DFT results

compound & symmetry & system & method & remark & result \\
\hline
monoclinic ordered Cd$_{0.5}$Zn$_{0.5}$O & Cm, monoclinic & at 12 GPa & HSEsol & - & computed band gap 1.5 eV \\
monoclinic ZnTiWO$_{6}$ & Cm, monoclinic & - & PBE & doubtful & hole mass (harmonic mean over directions) 1.836 m_e \\
GeSiC2 & P63mc & on the lattice of TiSiC2 & GW (G0W0@PBEsol) & - & computed smallest direct gap 3.959 eV \\
CrFeBP & Pmn21 & - & PBE & - & volume 10 Å³ per atom \\